Simulation summary

Q: What does HSE06 hybrid DFT give for a pair made of a S substitutional on N and a Li substitutional on Ga in wurtzite gallium(III) nitride (net spin moment: 1 μB for charge 0, 0 μB for charge -1)?
A: The ΔQ in the one-dimensional configuration coordinate diagram (0/-1) is 1.79 amu^½ Å and the maximum ionic displacement between the 0 and -1 charge states is 0.15 Å.